Na$_{7}$Al$_{3}$O$_{8}$ [No. 2], neutral missing Al atom (site 3 of 3), 36-atom supercell / r2SCAN+rVV10 / total spin magnetic moment of the cell: 3 Bohr magnetons / maximum spin magnetic moment on a single atom: 0.834 Bohr magnetons
hexagonal molybdenum phosphide(11$\bar{2}$0) surface, d$_{slab}$ = 4.9 Å / MACE-MPA-0 (machine-learned potential) / surface energy per unit area: 2.29 J m⁻²
GeSiO4 [C2], (001) surface, 6.3 Å film / PBEsol / electron affinity χ: 5.08 eV
actinium nitride(10$\bar{1}$0) surface [No. 186], d$_{slab}$ = 7.3 Å / r2SCAN / computed band gap: 0.40 eV
TaW$_{2}$N$_{3}$ [No. 187], neutral missing Ta atom, 24-atom supercell / PBEsol / electronic DOS in a window of about ±0.4 eV centered on the Fermi energy: 0.320 states/eV per atom
Al$_{4}$PBi$_{2}$Sb [No. 121] / PET-MAD-S 1.6 (machine-learned potential) / bulk modulus: 53 GPa
Al$_{8}$P$_{3}$As$_{2}$Sb$_{3}$ [No. 156] / PBE / a-axis length: 4.110 Å / unit-cell edge length c: 27.14 Å
NbWO$_{4}$ [No. 22] / PBE / computed band gap: 0.00 eV
cobalt(II) telluride(11$\bar{2}$0) surface [No. 194], d$_{slab}$ = 5.9 Å / PET-OMat-S (machine-learned potential) / surface energy per unit area: 0.59 J m⁻²
Ti$_{3}$MoW$_{2}$Se$_{12}$ [No. 189] / PET-OMat-S (machine-learned potential) (remark: doubtful: it includes the strain energy of another functional's geometry) / formation energy per atom: -0.76 eV atom⁻¹
Li$_{2}$TaNbO$_{6}$ [No. 148] / PBEsol / Θ$_{D}$ (elastic): 609.0 K
BiSbSeTe2, As substituting for Te (site 2 of 4) in a sheet, 1 in 8 / PBE+D3(BJ) (remark: doubtful) / total spin magnetic moment of the cell: 0.973 Bohr magnetons